Calculated properties

compound  symmetry  theory  result
Na2Cr(AsO4)(CO3)  P21/m  r2SCAN+U  spacing between the uppermost valence band and the next one of like spin 0.00 eV
TlPuV$_{2}$O$_{8}$  C2/m  r2SCAN  ΔH$_{f}$ -2.47 eV per atom
K$_{2}$LiPuCl$_{5}$  Cmc2$_{1}$  r2SCAN+U  magnetization M 0.67 μ_B/atom
Mg$_{5}$Ag$_{4}$  P6$_{3}$/mcm  r2SCAN  free-carrier plasma frequency 5.32 eV; root-mean-square Fermi velocity 9.19 ×10⁵ m/s; ρλ 17.0 ×10⁻¹⁶ Ω m²; smallest intraband plasma frequency 5.28 eV; maximum plasma energy ħω_p 5.40 eV; ρλ along the most favorable axis 15.9 ×10⁻¹⁶ Ω m²
Sr$_{2}$Pt$_{3}$O$_{8}$  C2/m  r2SCAN  ratio of bulk modulus to shear modulus 3.07; longitudinal sound velocity 4.72 km/s; shear wave velocity 2.25 km/s; average sound speed v$_{avg}$ 2.53 km/s; Debye temperature 312 K; κ$_{ph}$,min 0.88 W/mK
Hf$_{3}$Ru$_{4}$Al  Pmmm  r2SCAN  minimum Hf–Ru interatomic distance 2.67 Å; minimum Ru–Al interatomic distance 2.71 Å
Pd$_{8}$SbSe$_{2}$  C2/m  r2SCAN  avg. Im ε$_{inter}$ for λ from 800 to 2500 nm 51
CaLaIr$_{2}$Zn  Imm2  r2SCAN  real permittivity ε′ at 633 nm 1.9; ε$_{2}$ at 633 nm 17
NiRu$_{5}$Ga$_{6}$  Immm  r2SCAN  400–700 nm absorption cross section per volume of a sphere in water in the small-particle limit 17 μm²/μm³; 700–1350 nm absorption cross section per volume of a sphere in water in the small-particle limit 9.5 μm²/μm³
ScTiN  Pnma  r2SCAN  theoretical electronic band gap 0.00 eV
RuPtIn$_{2}$  P4/mmm  r2SCAN  ΔH$_{f}$ -0.30 eV per atom
Ca$_{2}$Au$_{2}$Ga  C2/m  r2SCAN  free-carrier plasma energy without interband screening 3.42 eV; smallest principal Drude plasma energy ħω_p 2.60 eV; ħω of the lowest plasmon 3.85 eV; extent of the optically clear region above the plasmon energy 0.00 eV; −ε′/ε″ (633 nm) 0.60; solar absorptivity of the opaque material 35 %